Calculated properties

A Ga atom (neighbours O at 1.80, 1.81, 1.85, 2.14 and 2.23 Å; nearest metal Ga at 3.05 Å; 2.61 Å from the defect) at interstitial H (charge +1; as a hydroxyl; nearest metals Ga at 2.3 Å, Ga at 2.6 Å, In at 2.8 Å, In at 3.1 Å and In at 3.1 Å) in amorphous InGaZnO4 generated with a cooling rate of 3 K/ps was studied in r2SCAN (remark: such values missed their lab check; a learned potential made the glass), where its NQCC C_Q for Ga-71 equals 33.1 MHz and its quadrupole asymmetry parameter η equals 0.48.